| compound | symmetry | functional | result |
|---|---|---|---|
| VWMo3 | Cmcm | r2SCAN | V 3d PDOS at E<sub>F</sub> (states/eV/V atom) 0.52; W 5d PDOS at E<sub>F</sub> (states/eV/W atom) 0.28; Mo 4d PDOS at E<sub>F</sub> (states/eV/Mo atom) 0.30 |
| ZrVAs | Pnma, orthorhombic | r2SCAN | Zr 4d PDOS at E<sub>F</sub> (states/eV/Zr atom) 0.30; V 3d PDOS at E<sub>F</sub> (states/eV/V atom) 0.37; As 4s PDOS at E<sub>F</sub> (states/eV/As atom) 0.005; As 4p PDOS at E<sub>F</sub> (states/eV/As atom) 0.048 |
| Zr<sub>6</sub>As<sub>2</sub>O | C2/m, monoclinic | r2SCAN | Zr 4d PDOS at E<sub>F</sub> (states/eV/Zr atom) 0.72; As 4s PDOS at E<sub>F</sub> (states/eV/As atom) 0.011; As 4p PDOS at E<sub>F</sub> (states/eV/As atom) 0.061; O 2p PDOS at E<sub>F</sub> (states/eV/O atom) 0.065 |
| Nb2MoMn | Fm-3m | r2SCAN | Nb 4d PDOS at E<sub>F</sub> (states/eV/Nb atom) 0.23; Mo 4d PDOS at E<sub>F</sub> (states/eV/Mo atom) 0.27; Mn 3d PDOS at E<sub>F</sub> (states/eV/Mn atom) 0.47 |
| Sr4MgZn | P4/mmm | r2SCAN | Sr 4d PDOS at E<sub>F</sub> (states/eV/Sr atom) 1.03; Zn 3d PDOS at E<sub>F</sub> (states/eV/Zn atom) 0.006 |
| WCrNiIr | Pmmm, orthorhombic | r2SCAN | W 5d PDOS at E<sub>F</sub> (states/eV/W atom) 0.40; Cr 3d PDOS at E<sub>F</sub> (states/eV/Cr atom) 0.62; Ni 3d PDOS at E<sub>F</sub> (states/eV/Ni atom) 0.30; Ir 5d PDOS at E<sub>F</sub> (states/eV/Ir atom) 0.33 |
| palladium gold telluride (Pd3AuTe6) | R3, No. 146 | r2SCAN+rVV10 | Pd 4d PDOS at E<sub>F</sub> (states/eV/Pd atom) 0.31; Au 5d PDOS at E<sub>F</sub> (states/eV/Au atom) 0.22; Te 5s PDOS at E<sub>F</sub> (states/eV/Te atom) 0.033; Te 5p PDOS at E<sub>F</sub> (states/eV/Te atom) 0.59 |
| EuZrP<sub>2</sub> | R-3m, rhombohedral | r2SCAN | Eu 5d PDOS at E<sub>F</sub> (states/eV/Eu atom) 0.093; Eu 4f PDOS at E<sub>F</sub> (states/eV/Eu atom) 1.37; Zr 4d PDOS at E<sub>F</sub> (states/eV/Zr atom) 0.22; P 3p PDOS at E<sub>F</sub> (states/eV/P atom) 0.12 |
| Sr<sub>2</sub>Ir<sub>3</sub>Al<sub>9</sub> | C2/c, monoclinic | r2SCAN | Sr 4d PDOS at E<sub>F</sub> (states/eV/Sr atom) 0.49; Ir 5d PDOS at E<sub>F</sub> (states/eV/Ir atom) 0.31; Al 3p PDOS at E<sub>F</sub> (states/eV/Al atom) 0.27 |
| ScHf<sub>4</sub>In<sub>5</sub> | P4/mmm, tetragonal | r2SCAN | Sc 3d PDOS at E<sub>F</sub> (states/eV/Sc atom) 0.75; Hf 5d PDOS at E<sub>F</sub> (states/eV/Hf atom) 0.83; In 5s PDOS at E<sub>F</sub> (states/eV/In atom) 0.019; In 5p PDOS at E<sub>F</sub> (states/eV/In atom) 0.18 |
| Mn4Cu2Ga3 | P-6m2 | r2SCAN | Mn 3d PDOS at E<sub>F</sub> (states/eV/Mn atom) 0.55; Cu 3d PDOS at E<sub>F</sub> (states/eV/Cu atom) 0.12; Ga 4s PDOS at E<sub>F</sub> (states/eV/Ga atom) 0.038; Ga 4p PDOS at E<sub>F</sub> (states/eV/Ga atom) 0.32 |
| Fe2CuAl2 | R-3m | r2SCAN | Fe 3d PDOS at E<sub>F</sub> (states/eV/Fe atom) 0.48; Cu 3d PDOS at E<sub>F</sub> (states/eV/Cu atom) 0.11; Al 3p PDOS at E<sub>F</sub> (states/eV/Al atom) 0.25 |
| CaGaIrO<sub>6</sub> | P-31c, trigonal | r2SCAN | Ca 3d PDOS at E<sub>F</sub> (states/eV/Ca atom) 0.058; Ga 4s PDOS at E<sub>F</sub> (states/eV/Ga atom) 0.018; Ga 4p PDOS at E<sub>F</sub> (states/eV/Ga atom) 0.033; Ir 5d PDOS at E<sub>F</sub> (states/eV/Ir atom) 1.19; O 2p PDOS at E<sub>F</sub> (states/eV/O atom) 0.34 |
| Ca<sub>2</sub>Pd<sub>4</sub>Zn<sub>3</sub> | Cmce, orthorhombic | r2SCAN | Ca 3d PDOS at E<sub>F</sub> (states/eV/Ca atom) 0.27; Pd 4d PDOS at E<sub>F</sub> (states/eV/Pd atom) 0.12; Zn 3d PDOS at E<sub>F</sub> (states/eV/Zn atom) 0.006 |
| Ir<sub>3</sub>PdSn<sub>4</sub> | P2/m, monoclinic | r2SCAN | Ir 5d PDOS at E<sub>F</sub> (states/eV/Ir atom) 0.42; Pd 4d PDOS at E<sub>F</sub> (states/eV/Pd atom) 0.19; Sn 5s PDOS at E<sub>F</sub> (states/eV/Sn atom) 0.054; Sn 5p PDOS at E<sub>F</sub> (states/eV/Sn atom) 0.32 |
| Fe<sub>2</sub>CuAl | I4/mmm, tetragonal | r2SCAN | Fe 3d PDOS at E<sub>F</sub> (states/eV/Fe atom) 0.43; Cu 3d PDOS at E<sub>F</sub> (states/eV/Cu atom) 0.078; Al 3p PDOS at E<sub>F</sub> (states/eV/Al atom) 0.21 |
| Hf<sub>2</sub>IrCu | Fm-3m, cubic | r2SCAN | Hf 5d PDOS at E<sub>F</sub> (states/eV/Hf atom) 0.82; Ir 5d PDOS at E<sub>F</sub> (states/eV/Ir atom) 0.35; Cu 3d PDOS at E<sub>F</sub> (states/eV/Cu atom) 0.16 |
| Sc<sub>4</sub>PdCu<sub>2</sub>Ag | R-3m, rhombohedral | r2SCAN | Sc 3d PDOS at E<sub>F</sub> (states/eV/Sc atom) 0.82; Pd 4d PDOS at E<sub>F</sub> (states/eV/Pd atom) 0.16; Cu 3d PDOS at E<sub>F</sub> (states/eV/Cu atom) 0.12; Ag 4d PDOS at E<sub>F</sub> (states/eV/Ag atom) 0.072 |
| Sr<sub>2</sub>ScPt<sub>7</sub>P<sub>3</sub> | I-4m2, tetragonal | r2SCAN | Sr 4d PDOS at E<sub>F</sub> (states/eV/Sr atom) 0.16; Sc 3d PDOS at E<sub>F</sub> (states/eV/Sc atom) 0.12; Pt 5d PDOS at E<sub>F</sub> (states/eV/Pt atom) 0.30; P 3p PDOS at E<sub>F</sub> (states/eV/P atom) 0.30 |
| BaCa<sub>2</sub>Pt<sub>9</sub> | R-3m, rhombohedral | r2SCAN | Ba 5d PDOS at E<sub>F</sub> (states/eV/Ba atom) 0.17; Ca 3d PDOS at E<sub>F</sub> (states/eV/Ca atom) 0.082; Pt 5d PDOS at E<sub>F</sub> (states/eV/Pt atom) 0.47 |
| MnZn<sub>6</sub>Ga | Amm2, orthorhombic | r2SCAN | Mn 3d PDOS at E<sub>F</sub> (states/eV/Mn atom) 0.56; Zn 3d PDOS at E<sub>F</sub> (states/eV/Zn atom) 0.010; Ga 4s PDOS at E<sub>F</sub> (states/eV/Ga atom) 0.060; Ga 4p PDOS at E<sub>F</sub> (states/eV/Ga atom) 0.33 |
| Mn3FePt12 | P4/mmm | r2SCAN | Mn 3d PDOS at E<sub>F</sub> (states/eV/Mn atom) 0.19; Fe 3d PDOS at E<sub>F</sub> (states/eV/Fe atom) 0.38; Pt 5d PDOS at E<sub>F</sub> (states/eV/Pt atom) 0.76 |
| Ru<sub>2</sub>TaSi | I4/mmm, tetragonal | r2SCAN | Ru 4d PDOS at E<sub>F</sub> (states/eV/Ru atom) 0.42; Ta 5d PDOS at E<sub>F</sub> (states/eV/Ta atom) 0.38; Si 3p PDOS at E<sub>F</sub> (states/eV/Si atom) 0.14 |
| Y<sub>3</sub>C<sub>5</sub> | P4/mmm, tetragonal | r2SCAN | Y 4d PDOS at E<sub>F</sub> (states/eV/Y atom) 0.32; C 2p PDOS at E<sub>F</sub> (states/eV/C atom) 0.091 |
| Zr<sub>6</sub>FeAl<sub>2</sub> | P-62m, hexagonal | r2SCAN | Zr 4d PDOS at E<sub>F</sub> (states/eV/Zr atom) 1.02; Fe 3d PDOS at E<sub>F</sub> (states/eV/Fe atom) 0.68; Al 3p PDOS at E<sub>F</sub> (states/eV/Al atom) 0.35 |
| Mg<sub>2</sub>Zn<sub>2</sub>Al | P4/mbm, tetragonal | r2SCAN | Zn 3d PDOS at E<sub>F</sub> (states/eV/Zn atom) 0.009; Al 3p PDOS at E<sub>F</sub> (states/eV/Al atom) 0.57 |
| Sc3RhCu | Cmcm | r2SCAN | Sc 3d PDOS at E<sub>F</sub> (states/eV/Sc atom) 0.77; Rh 4d PDOS at E<sub>F</sub> (states/eV/Rh atom) 0.26; Cu 3d PDOS at E<sub>F</sub> (states/eV/Cu atom) 0.14 |
| Zr3Co3Zn | Cmcm | r2SCAN | Zr 4d PDOS at E<sub>F</sub> (states/eV/Zr atom) 0.66; Co 3d PDOS at E<sub>F</sub> (states/eV/Co atom) 0.52; Zn 3d PDOS at E<sub>F</sub> (states/eV/Zn atom) 0.015 |
| Mg<sub>14</sub>NiZn | P-6m2, hexagonal | r2SCAN | Ni 3d PDOS at E<sub>F</sub> (states/eV/Ni atom) 0.49; Zn 3d PDOS at E<sub>F</sub> (states/eV/Zn atom) 0.003 |
| VAl<sub>2</sub> | I4<sub>1</sub>/amd, tetragonal | r2SCAN | V 3d PDOS at E<sub>F</sub> (states/eV/V atom) 1.04; Al 3p PDOS at E<sub>F</sub> (states/eV/Al atom) 0.10 |
| Ca<sub>5</sub>Zn<sub>2</sub>Bi<sub>5</sub> | C2/m, monoclinic | r2SCAN+rVV10 | Ca 3d PDOS at E<sub>F</sub> (states/eV/Ca atom) 0.28; Zn 3d PDOS at E<sub>F</sub> (states/eV/Zn atom) 0.005; Bi 6s PDOS at E<sub>F</sub> (states/eV/Bi atom) 0.039; Bi 6p PDOS at E<sub>F</sub> (states/eV/Bi atom) 0.34 |
| HfCo | Immm, orthorhombic | r2SCAN | Hf 5d PDOS at E<sub>F</sub> (states/eV/Hf atom) 0.50; Co 3d PDOS at E<sub>F</sub> (states/eV/Co atom) 0.32 |